formula; space group; method; remark; top optical phonon [cm⁻¹]
C6H12N2Te4Sn; C2/c, No. 15; rVV10; without LO-TO splitting; 3048